Calculated properties

Compound  Method  Remark  Electronic dielectric constant  Static dielectric constant
a-Si0.72Mg0.28O0.86N0.57  r²SCAN+rVV10  a learned potential made the glass  3.08  8.03
a-La2O3-HfO2-ZrO2 (molar ratio 52.7:39.7:7.6)  r²SCAN+rVV10  a learned potential made the glass  4.29  25.4